Simulation summary

Compound, System, Method, Remark, Result
the reaction Al(CH3CH(CH2)CH3)(CH2CHCH2)* → Al(CH2CHCH2)* + CH3CH(CH2)CH3* on Al/Rh-terminated RhAl(110), -, harmonic transition-state theory on r²SCAN+rVV10//rev-vdW-DF2, the same calculation in rev-vdW-DF2 missed its lab check on barriers, log10(kf/s⁻¹) at 200 °C 4.4; log10(kf/s⁻¹) at 300 °C 5.9; log10(kf/s⁻¹) at 400 °C 6.9; log10 of the backward rate constant in site⁻¹ s⁻¹ at 300 °C and unit coverages 9.2
"Al(CH2CHCH2)(C2H5)2(a) → Al(C2H5)2(a) + CH2CHCH2(a), CoAl(110), Al/Co termination", -, harmonic transition-state theory on RPBE//rev-vdW-DF2, a bond is so stretched that an adsorbate may be little more than its pieces; the saddle has no imaginary mode on a rigid slab, log10(kf/s⁻¹) at 200 °C 11.6; log10(kf/s⁻¹) at 300 °C 11.8; log10(kf/s⁻¹) at 400 °C 12.0
the reaction Si2H6* → 2 SiH3* on Ni/Si-terminated NiSi(111), -, harmonic transition-state theory on optB88-vdW//rev-vdW-DF2, the same calculation in rev-vdW-DF2 missed its lab check on barriers, log10(kf/s⁻¹) at 200 °C 6.9; log10(kf/s⁻¹) at 300 °C 8.0; log10(kf/s⁻¹) at 400 °C 8.7; log10 of the backward rate constant in site⁻¹ s⁻¹ at 300 °C and unit coverages -7.1; base-10 logarithm of the reactive sticking coefficient at 300 °C -6.2
elementary step CH3C(C)CH* + O* → CH2C(C)CH* + OH* on Ru(10-15), -, harmonic transition-state theory on rev-vdW-DF2, this method missed its lab check on barriers, "200 °C forward rate constant per site at unit coverages, log10(k/s⁻¹) -2.0; 300 °C forward rate constant per site at unit coverages, log10(k/s⁻¹) 0.5; 400 °C forward rate constant per site at unit coverages, log10(k/s⁻¹) 2.3; log10 of the backward rate constant in site⁻¹ s⁻¹ at 300 °C and unit coverages 6.2"
"TiSi2(131) surface step SiClF(ad) → SiF(ad) + Cl(ad) (Strukturbericht C54, Si/Ti-terminated, cell edges a < b < c)", -, harmonic transition-state theory on RPBE//rev-vdW-DF2, no saddle was found on the path, log10(kf/s⁻¹) at 200 °C 13.0; log10(kf/s⁻¹) at 300 °C 13.1; log10(kf/s⁻¹) at 400 °C 13.1; log10 of the backward rate constant in site⁻¹ s⁻¹ at 300 °C and unit coverages 7.8
conversion of the ring species cyclo[CH2CH2CH2CH2CH2CH2]* to cyclo[CH2CH2CH2CH2CH2CH]* with release of H* onto Cu(111), -, harmonic transition-state theory on r²SCAN+rVV10//rev-vdW-DF2, the same calculation in rev-vdW-DF2 missed its lab check on barriers, log10(kf/s⁻¹) at 200 °C -1.0; log10(kf/s⁻¹) at 300 °C 1.4; log10(kf/s⁻¹) at 400 °C 3.0; log10 of the backward rate constant in site⁻¹ s⁻¹ at 300 °C and unit coverages 8.3; base-10 logarithm of the reactive sticking coefficient at 300 °C -8.2
splitting of surface-bound NO into adsorbed nitrogen and oxygen atoms on Al-terminated RuAl(100), -, harmonic transition-state theory on r²SCAN+rVV10//rev-vdW-DF2, the same calculation in rev-vdW-DF2 missed its lab check on barriers, log10(kf/s⁻¹) at 200 °C 12.6; log10(kf/s⁻¹) at 300 °C 12.6; log10(kf/s⁻¹) at 400 °C 12.7; log10 of the backward rate constant in site⁻¹ s⁻¹ at 300 °C and unit coverages -3.3
the reaction Ni(dmap)* → Ni* + dmap* on Ni-terminated δ-Ni2Si(100) (axes b < a < c), dmap: 1-dimethylamino-2-propoxide, harmonic transition-state theory on rev-vdW-DF2, this method missed its lab check on barriers, log10(kf/s⁻¹) at 200 °C 0.4; log10(kf/s⁻¹) at 300 °C 2.7; log10(kf/s⁻¹) at 400 °C 4.4; log10 of the backward rate constant in site⁻¹ s⁻¹ at 300 °C and unit coverages 2.1
reaction Ti(CH3CH(CH2)CH3)F3* → Ti(CH3C(CH2)CH3)F3* + H* on Al-terminated γ-TiAl(110), -, harmonic transition-state theory on optB88-vdW//rev-vdW-DF2, "the same calculation in rev-vdW-DF2 missed its lab check on barriers; the barrier may be too low, as DFT didn't follow the whole path", log10(kf/s⁻¹) at 200 °C 8.8; log10(kf/s⁻¹) at 300 °C 9.5; log10(kf/s⁻¹) at 400 °C 10.1; log10 of the backward rate constant in site⁻¹ s⁻¹ at 300 °C and unit coverages 9.8
Al–Me-amd bond scission in Al(Me-amd)(CH3)2* to Al(CH3)2* + Me-amd* on the Al/Ir-terminated IrAl(110) slab, "Me-amd: N,N'-dimethylacetamidinate", harmonic transition-state theory on RPBE//rev-vdW-DF2, -, log10(kf/s⁻¹) at 200 °C 12.0; log10(kf/s⁻¹) at 300 °C 12.3; log10(kf/s⁻¹) at 400 °C 12.5; log10 of the backward rate constant in site⁻¹ s⁻¹ at 300 °C and unit coverages 10.1; base-10 logarithm of the reactive sticking coefficient at 300 °C -8.5
the reaction MoOCl3* + Si(CH3)3* → MoOCl2* + SiCl(CH3)3* on Mo(110), -, harmonic transition-state theory on optB88-vdW//rev-vdW-DF2, "the same calculation in rev-vdW-DF2 missed its lab check on barriers; only an estimate, as no saddle converged", "200 °C forward rate constant per site at unit coverages, log10(k/s⁻¹) -7.6; 300 °C forward rate constant per site at unit coverages, log10(k/s⁻¹) -4.1; 400 °C forward rate constant per site at unit coverages, log10(k/s⁻¹) -1.7; log10 of the backward rate constant in site⁻¹ s⁻¹ at 300 °C and unit coverages 3.8"
the reaction Mo(N(CH3)2)(NH)* + H* → Mo(NH)* + HN(CH3)2* on Mo/N-terminated β-Mo2N(001), -, harmonic transition-state theory on rev-vdW-DF2, "this method missed its lab check on barriers; the saddle is only one stage's, and another may be higher; a much lower path may exist; DFT didn't follow the whole path", "200 °C forward rate constant per site at unit coverages, log10(k/s⁻¹) -9.3; 300 °C forward rate constant per site at unit coverages, log10(k/s⁻¹) -5.4; 400 °C forward rate constant per site at unit coverages, log10(k/s⁻¹) -2.6"
surface dissociation step AlH3Cl* + * → AlH3* + Cl* on Al/Ni-terminated NiAl(110), -, harmonic transition-state theory on optB88-vdW//rev-vdW-DF2, the same calculation in rev-vdW-DF2 missed its lab check on barriers; no saddle was found on the path, log10(kf/s⁻¹) at 200 °C 7.2; log10(kf/s⁻¹) at 300 °C 8.3; log10(kf/s⁻¹) at 400 °C 9.1
"Co(CO)4(ads) → Co(CO)3(ads) + CO(ads) on CoSi2(111) (Si termination, Si precoverage 16.1 nm⁻²)", lateral cell area: 1.12 nm², harmonic transition-state theory on optB88-vdW//rev-vdW-DF2, "the same calculation in rev-vdW-DF2 missed its lab check on clean surfaces' barriers; the barrier may be too high, as the path starts above the reactants' lowest state", log10(kf/s⁻¹) at 200 °C 5.1; log10(kf/s⁻¹) at 300 °C 6.5; log10(kf/s⁻¹) at 400 °C 7.5; log10 of the backward rate constant in site⁻¹ s⁻¹ at 300 °C and unit coverages 13.1; base-10 logarithm of the reactive sticking coefficient at 300 °C 0.0
reaction NbH(Cp)* → Nb(Cp)* + H* on Si-terminated NbSi2(10-12), -, harmonic transition-state theory on optB88-vdW//rev-vdW-DF2, the same calculation in rev-vdW-DF2 missed its lab check on barriers, log10(kf/s⁻¹) at 200 °C 7.9; log10(kf/s⁻¹) at 300 °C 8.8; log10(kf/s⁻¹) at 400 °C 9.5; log10 of the backward rate constant in site⁻¹ s⁻¹ at 300 °C and unit coverages 8.1
reaction HN(CH3)2* → N(CH3)2* + H* on Si-terminated tetragonal MoSi2(112) precovered with 2.4 N(CH3)2 per nm², lateral cell area: 1.24 nm², harmonic transition-state theory on RPBE//rev-vdW-DF2, -, log10(kf/s⁻¹) at 200 °C 2.7; log10(kf/s⁻¹) at 300 °C 4.5; log10(kf/s⁻¹) at 400 °C 5.8; log10 of the backward rate constant in site⁻¹ s⁻¹ at 300 °C and unit coverages 0.9